## Ta4Ru (No. 166)
r2SCAN results
shear modulus: 85 GPa
Young modulus: 226 GPa

## TaPd2Cu (Pmmn)
r2SCAN results
shear modulus: 74 GPa
Young modulus: 198 GPa

## BaPt3Ga2 (No. 191)
r2SCAN results
shear modulus: 57 GPa
Young modulus: 149 GPa

## Chevrel-phase NaMo6Se8
LDA results
shear modulus: 18 GPa
Young modulus: 49 GPa

## GdNiAl4 (No. 63)
r2SCAN results
shear modulus: 66 GPa
Young modulus: 162 GPa

## Tb4TeSe3 (P63/mmc)
r2SCAN+rVV10 results
shear modulus: 37 GPa
Young modulus: 97 GPa

## Cu3SI (No. 62)
r2SCAN+rVV10 results
shear modulus: 21 GPa
Young modulus: 57 GPa

## BaCaGdBiO6 (No. 2)
r2SCAN results
shear modulus: 55 GPa
Young modulus: 145 GPa

## Mg3WO6 (No. 14)
r2SCAN+rVV10 results
shear modulus: 92 GPa
Young modulus: 231 GPa

## ErAl2Si2 (No. 164)
PBEsol results
shear modulus: 43 GPa
Young modulus: 110 GPa

## 2H-niobium diselenide
r2SCAN+rVV10 results
shear modulus: 27 GPa
Young modulus: 68 GPa

## CuPdO2 (No. 47)
r2SCAN results
shear modulus: 29 GPa
Young modulus: 83 GPa

## Sc5C (R-3m)
r2SCAN+rVV10 results
shear modulus: 38 GPa
Young modulus: 97 GPa

## Th2CoC (Cmcm)
r2SCAN results
shear modulus: 49 GPa
Young modulus: 129 GPa

## LiReO3 (No. 161)
r2SCAN+rVV10 results
shear modulus: 93 GPa
Young modulus: 233 GPa

## CsPrHgSe3 (No. 63)
r2SCAN+rVV10 results
shear modulus: 16 GPa
Young modulus: 40 GPa

## HfNb3C4 (No. 221)
r2SCAN results
shear modulus: 211 GPa
Young modulus: 512 GPa

## Cu7Ga5 (P-1)
r2SCAN results
shear modulus: 53 GPa
Young modulus: 140 GPa

## DyRh3B (No. 221)
PBEsol results
shear modulus: 97 GPa
Young modulus: 251 GPa

## BiMnO(AsO4) (No. 2)
r2SCAN results
shear modulus: 31 GPa
Young modulus: 80 GPa

## Cu2TiGa (No. 225)
r2SCAN results
shear modulus: 53 GPa
Young modulus: 141 GPa

## ThPdAl (No. 189)
r2SCAN results
shear modulus: 42 GPa
Young modulus: 112 GPa

## PaB12 (No. 225)
r2SCAN+rVV10 results
shear modulus: 233 GPa
Young modulus: 533 GPa

## Mn3Sn2Ge (No. 191)
r2SCAN results
shear modulus: 65 GPa
Young modulus: 159 GPa

## Y2MgTe (No. 63)
r2SCAN+rVV10 results
shear modulus: 29 GPa
Young modulus: 73 GPa

## K2(BF4)F2 (Cm)
r2SCAN+rVV10 results
shear modulus: 11 GPa
Young modulus: 29 GPa

## Cu2MnTe3 (P21/m)
r2SCAN results
shear modulus: 11 GPa
Young modulus: 28 GPa

## Ca2AuGa7 (No. 99)
r2SCAN results
shear modulus: 25 GPa
Young modulus: 67 GPa

## Lu2GeTe (I41/amd)
r2SCAN+rVV10 results
shear modulus: 48 GPa
Young modulus: 117 GPa

## Bi2Sn3Te2S4 (No. 166)
r2SCAN+rVV10 results
shear modulus: 23 GPa
Young modulus: 57 GPa

## Ce4AsS3 (No. 139)
r2SCAN+rVV10 results
shear modulus: 48 GPa
Young modulus: 120 GPa

## NaLiS (No. 129)
r2SCAN+rVV10 results
shear modulus: 27 GPa
Young modulus: 66 GPa